DFT results

| Formula | Symmetry | Functional | Magnetic moment [μB per atom] |
|---|---|---|---|
| NaB3P | P-3m1 | HSE06 hybrid DFT | 0.0 |